{"formula": "Zr10Al6O", "sg": "P-31m, #162", "case": "neutral native Al interstitial, 34-atom cell, chemical potentials of the pure elements", "xc": "PET-MAD-S 1.6 (machine-learned potential)", "formation enthalpy [eV]": 1.18}
{"formula": "TiPdGe", "sg": "P31m, #157", "case": "neutral vacant Ti site, 27-atom cell, chemical potentials of the pure elements", "xc": "DFT-PBE", "remark": "doubtful: it includes the strain energy of another functional's geometry", "formation enthalpy [eV]": 2.04}
{"formula": "B1 magnesium selenide", "case": "neutral vacant Mg site, selenium-rich, 54 atoms/cell", "xc": "DFT (LDA)", "remark": "doubtful: it includes the strain energy of another functional's geometry", "formation enthalpy [eV]": 1.80}
{"formula": "ordered InGa0.5Al0.5O3", "sg": "R3, #146", "case": "neutral vacant Al site, 40-atom cell, chemical potentials of the pure elements", "xc": "MACE-MPA-0 (machine-learned potential)", "formation enthalpy [eV]": 10.31}
{"formula": "SnSi4C5", "sg": "R3m", "case": "neutral C-on-Si antisite (site 3 of 4), 40-atom cell, from the pure elements", "xc": "DFT-PBEsol", "formation enthalpy [eV]": 4.37}
{"formula": "TiMo3S4Te4", "sg": "P3m1", "case": "neutral Te vacancy (site 1 of 4), 36-atom cell, from the pure elements", "xc": "PET-OMAD-S (machine-learned potential)", "remark": "doubtful: it includes the strain energy of another functional's geometry", "formation enthalpy [eV]": 0.99}
{"formula": "ordered Ga0.25Al0.75As", "sg": "Pm, #6", "case": "neutral vacant Al site (site 3 of 6), 32-atom cell, chemical potentials of the pure elements", "xc": "SevenNet-0 (machine-learned potential)", "formation enthalpy [eV]": 2.44}
{"formula": "ordered W0.5Mo0.5SSe", "sg": "P3m1, #156", "case": "neutral antisite Mo on the Se sublattice (next to 3 Mo), -1.5% biaxial (0001) strain, 24-atom supercell, elemental reference states", "xc": "rVV10", "formation enthalpy [eV]": 4.06}
{"formula": "ordered Sc0.5In0.5N", "sg": "P2/m, #10", "case": "neutral vacant In site (site 2 of 2), 24-atom cell, chemical potentials of the pure elements", "xc": "DFT (r2SCAN)", "remark": "doubtful: it includes the strain energy of another functional's geometry", "formation enthalpy [eV]": 5.41}
{"formula": "CuAl2-type chromium diantimonide", "case": "neutral Li in an interstitial position, chromium-rich, 24 atoms/cell", "xc": "DFT-PBEsol", "formation enthalpy [eV]": 1.76}
{"formula": "Hg3Te2Br2", "sg": "I213, #199", "case": "neutral vacant Br site, 28-atom cell, chemical potentials of the pure elements", "xc": "PET-MAD-S 1.6 (machine-learned potential)", "formation enthalpy [eV]": 1.43}
{"formula": "ordered Hg0.5Zn0.5Te", "sg": "P63mc, #186", "case": "neutral vacant Zn site, 32-atom cell, chemical potentials of the pure elements", "xc": "DFT-PBEsol", "remark": "doubtful", "formation enthalpy [eV]": 1.67}
{"formula": "Zn2NCl", "sg": "P3m1, #156", "case": "neutral vacant Zn site (3-fold site), +2% biaxial epitaxial strain on (0001) (ordered-phase indexing), 36-atom simulation cell, elemental phases as reference", "xc": "SevenNet-0+D3(BJ) (machine-learned potential)", "formation enthalpy [eV]": 4.22}
{"formula": "ordered MgS0.875Se0.125", "sg": "P3m1, #156", "case": "neutral vacant S site (site 6 of 7), 48-atom cell, chemical potentials of the pure elements", "xc": "PET-OMat-S (machine-learned potential)", "formation enthalpy [eV]": 4.33}
{"formula": "ordered In0.25Ga0.5Al0.25P", "sg": "P-4m2, #115", "case": "neutral antisite Al on the In sublattice, 32-atom cell, chemical potentials of the pure elements", "xc": "DFT (LDA)", "remark": "doubtful: it includes the strain energy of another functional's geometry", "formation enthalpy [eV]": -0.83}
{"formula": "MgSnO2", "sg": "Pm, #6", "case": "neutral vacant Mg site (site 2 of 3), 24-atom cell, chemical potentials of the pure elements", "xc": "rev-vdW-DF2", "formation enthalpy [eV]": 4.62}
{"formula": "NbWMo2", "sg": "Cmm2", "case": "neutral Mo vacancy (14-fold site), 36-atom cell, from the pure elements", "xc": "DFT (r2SCAN)", "remark": "doubtful: it includes the strain energy of another functional's geometry", "formation enthalpy [eV]": 3.97}
{"formula": "zinc sulfide", "sg": "R3m, #160", "case": "neutral vacant S site (site 4 of 4), zinc-rich, 32 atoms/cell", "xc": "LAK", "remark": "doubtful: it includes the strain energy of another functional's geometry", "formation enthalpy [eV]": 1.59}
{"formula": "CoNi", "sg": "R-3m, #166", "case": "neutral vacant Co site, cobalt-rich, 32 atoms/cell", "xc": "PET-OMat-S (machine-learned potential)", "formation enthalpy [eV]": 1.63}
{"formula": "Sn2SiGe3", "sg": "P3m1", "case": "neutral Sn-on-Si antisite, 24-atom cell, from the pure elements", "xc": "SevenNet-0 (machine-learned potential)", "formation enthalpy [eV]": 0.04}
{"formula": "Al3PAs2", "sg": "Imm2, #44", "case": "neutral antisite As on the P sublattice, 30-atom cell, chemical potentials of the pure elements", "xc": "WC", "remark": "doubtful: it includes the strain energy of another functional's geometry", "formation enthalpy [eV]": 0.29}
{"formula": "indium monosulfide", "sg": "P-6m2, #187", "case": "neutral native S interstitial, indium-rich, 32 atoms/cell", "xc": "PBE+D3(BJ)", "formation enthalpy [eV]": 2.72}
{"formula": "C15 Laves phase BaPd2", "sg": "Fd-3m", "case": "neutral Ba vacancy, 24-atom cell, Ba-rich", "xc": "DFT (LDA)", "remark": "doubtful: it includes the strain energy of another functional's geometry", "formation enthalpy [eV]": 2.74}
{"formula": "In3PAs2", "sg": "P3m1", "case": "neutral As-on-In antisite (next to 3 As and 1 P), 24-atom cell, from the pure elements", "xc": "DFT-PBE", "remark": "doubtful", "formation enthalpy [eV]": 1.49}
{"formula": "Mo2CrN3", "sg": "P-6m2", "case": "neutral N interstitial, 24-atom cell, from the pure elements", "xc": "MACE-MPA-0 (machine-learned potential)", "formation enthalpy [eV]": 4.34}
{"formula": "KMo2AgC2", "sg": "P-6m2", "case": "neutral Mo vacancy, 24-atom cell, from the pure elements", "xc": "DFT-PBE", "formation enthalpy [eV]": 2.19}
{"formula": "SnSi2C3", "sg": "P3m1, #156", "case": "neutral vacant Sn site (site 2 of 2), 36-atom cell, chemical potentials of the pure elements", "xc": "MACE-MPA-0 (machine-learned potential)", "formation enthalpy [eV]": 3.24}
{"formula": "FePdSi4", "sg": "R-3m, #166", "case": "neutral vacant Pd site, 24-atom cell, chemical potentials of the pure elements", "xc": "DFT-PBEsol", "formation enthalpy [eV]": 2.89}
{"formula": "δ′-NbN", "sg": "P63/mmc", "case": "neutral N interstitial, 36-atom cell, N-rich", "xc": "DFT (r2SCAN)", "remark": "doubtful: it includes the strain energy of another functional's geometry", "formation enthalpy [eV]": 5.23}
{"formula": "Ni4AuCuSn2", "sg": "R-3m, #166", "case": "neutral vacant Ni site (next to 1 Au, 3 Cu, 6 Ni and 4 Sn), 32-atom cell, chemical potentials of the pure elements", "xc": "DFT (LDA)", "remark": "doubtful: it includes the strain energy of another functional's geometry", "formation enthalpy [eV]": 0.24}
{"formula": "ordered Sb2Se1.5Te1.5", "sg": "P-1, #2", "case": "neutral antisite Te on the Sb sublattice (next to 4 Se and 2 Te), 30-atom cell, chemical potentials of the pure elements", "xc": "DFT (r2SCAN)", "remark": "doubtful: it includes the strain energy of another functional's geometry", "formation enthalpy [eV]": 0.98}
{"formula": "TiW2CN2", "sg": "P-6m2, #187", "case": "neutral antisite W on the Ti sublattice, 24-atom cell, chemical potentials of the pure elements", "xc": "r2SCAN+SOC", "remark": "doubtful: it includes the strain energy of another functional's geometry", "formation enthalpy [eV]": 2.44}